PBEsol on rescaled r2SCAN geometries run on cubic RuAl (Pm-3m), free-standing 1.9 nm thick (110) film, slab of 9 atomic layers, ordered H adlayer (7.9 atoms/nm²) on the top surface (remark: not checked against measurements) finished: surface binding energy per adsorbed H atom with respect to ½ H2 (negative if favourable, not ZPE-corrected) = -0.92 eV
DFT (r2SCAN) run on reduced-density amorphous InGaZnO4 (ρ = 5.53 g cm⁻³), O atom (bonded to 2 In, 1 Ga and 1 Zn; to 1 In, 1 Ga and 1 Zn without the defect; 3.95 Å from the defect) at an O vacancy holding one H (charge -1; as H on metal; the missing O was bonded to 1 Ga and 2 Zn; nearest metals Ga at 1.8 Å, Zn at 2.1 Å, Zn at 2.6 Å, In at 2.9 Å and Ga at 3.1 Å) (remark: not checked against measurements; a learned potential made the glass; the structure isn't a minimum in HSE06; it may ionize in a larger cell; metals trap two of the electrons, and in HSE06 such forms are almost never as stable as charge +1; includes a lasting rearrangement of the glass; without the cell's charged background, about 0.2 eV higher per unit of positive charge; with the core hole its sign may differ) finished: O 1s binding energy shift in the initial-state approximation, relative to the O mean in the pristine film = -0.42 eV, ΔE_B(O 1s, initial state) with respect to the same site in the defect-free cell = 0.12 eV
DFT (r2SCAN) run on zinc blende GaN with Ca on 6.25% of the cation sites and compensating vacancies on 2.08% of the N sites, stress-free, one quasi-random Ga45Ca3N47 cell (remark: not checked against measurements) finished: energy above the wurtzite phase = 23.7 meV per formula unit
PBEsol on HSE06 geometries run on wurtzite AlN (P63mc), vacancy–O complex (Vac(Al)–O(N)), charge -1, spin 1/2, about C1 symmetry, nucleus: N with 3 Al at 1.86 to 1.88 Å, with the most spin finished: ¹⁴N isotropic hyperfine coupling constant = 19.0 MHz, ¹⁴N anisotropic hyperfine constant b (A∥ = a + 2b) = 27.2 MHz, ¹⁴N nuclear quadrupole coupling constant = 3.77 MHz, Voronoi spin population of the atom = 0.602 electrons
DFT (r2SCAN) run on Si substituting for Rh at the Σ5 (310)[001] symmetric tilt grain boundary in CsCl-type RhAl, substituting for Rh 2.1 Å from the boundary plane, one solute atom per 0.84 nm² (remark: not checked against measurements) finished: E_seg relative to a substitutional site in bulk RhAl (negative if bound) = -0.94 eV
scalar-relativistic r2SCAN run on isolated neutral K–Ge atom pair, energetically lowest electronic state obtained finished: ΔE from the lowest to the next-lowest electronic configuration found at R = 0.9 Å = 0.33 eV, ΔE from the lowest to the next-lowest electronic configuration found at R = 1.8 Å = 0.85 eV, ΔE from the lowest to the next-lowest electronic configuration found at R = 2 Å = 0.20 eV, ΔE from the lowest to the next-lowest electronic configuration found at R = 2.2 Å = 0.44 eV, ΔE from the lowest to the next-lowest electronic configuration found at R = 2.4 Å = 0.94 eV
PBEsol ΔSCF on r2SCAN geometries run on TiN(001)–monoclinic HfO2(010)–TiN(001) sandwich structure, N atom (bonded to 5 Ti at 2.06 to 2.15 Å and 1 Y at 2.87 Å; bonded to the added Y; in the electrode's outer plane) at Y on Hf's site (2.8 Å into the monoclinic HfO2(010) from the electrode's outer plane) in a stack (remark: atoms' shifts narrowly missed their lab check; one small model of the interface; the stack has a lower, rebuilt form) finished: N 1s core-level shift (CLS) referenced to the same atom in the defect-free cell = -0.01 eV, contribution of initial-state effects to the nitrogen 1s XPS shift compared with the same atom without the defect = -0.01 eV, N 1s ΔBE, final-state part (with defect minus without, same atom) = 0.00 eV
HSE06-D3(BJ)//r2SCAN+rVV10 run on Mo native oxide, modeled as a-MoO3 with 4.1 OH/nm², reaction MoCl5 → MoCl4* + Cl* at a full inhibitor layer of butanethiol (bound by BuSH + OH* → C4H9S* + H2O; 4.1 per nm²), less one molecule per cell,, 1.46 nm² supercell (remark: not checked against measurements; a structure isn't fully relaxed; from a constrained structure, not a true saddle; its electronic state is in doubt; may be too low, as electrons probably enter the slab's coarsely sampled conduction band; one patch of a glass that a learned potential made) finished: TS energy relative to separated reactants = -0.17 eV, E_a from the adsorbed state = 0.95 eV, ΔE‡ shift of the TS level by the inhibitor (inhibited − uninhibited, best site on each) = 0.26 eV
harmonic transition-state theory on optB88-vdW//rev-vdW-DF2 run on cyclo[C(CH2CH3)(SiCl3)CHCHCHCH](ad) → C2H5C5H4(ad) + SiCl3(ad) on NiSi(111) (Ni/Si termination) (remark: the same calculation in rev-vdW-DF2 missed its lab check on barriers; a lower path, on which other bonds change too, may exist) finished: log10 k_f(200 °C) in s⁻¹ = -1.8, log10 k_f(300 °C) in s⁻¹ = 1.3, log10 k_f(400 °C) in s⁻¹ = 3.5, log10 of the reverse rate constant in s⁻¹ at 300 °C, per site at unit coverages = -10.9, log10 of the reactive sticking probability at 300 °C = -3.7
DD-RSH-CAM run on α-Si3N4 (P31c), C interstitial defect (C(i)) (remark: a lower state may be missing; this method missed its lab check) finished: minimum stable charge state = -2 e
hybrid DFT (HSE06) run on 4H-SiC (P63mc), P on Si's site next to a vacancy of C, 4H polytype, charge +2, spin 1/2, on the quasi-cubic site of C and the quasi-cubic site of Si, about C3v symmetry, nucleus: C with 4 Si at 1.87 to 1.89 Å, 4.34 Å from the atom with the most spin, mean of 6 alike finished: isotropic ¹³C hyperfine coupling constant = 2.72 MHz, ¹³C anisotropic hyperfine parameter b (A∥ = a + 2b) = 0.68 MHz, Voronoi spin population of the atom = 0.006 electrons, spin-up minus spin-down p occupation in the atom's PAW sphere = 0.003 electrons
LDA on r2SCAN+rVV10 geometries run on 180° DW on (10-10) in wurtzite-type Al0.667Mg0.167Zr0.167N, IDB* (zigzag) domain wall, one random supercell of 216 sites, no configurational averaging (remark: not checked against measurements) finished: σ_DW = 169 mJ/m², mean DW migration barrier, planar wall, per step = 290 mJ/m²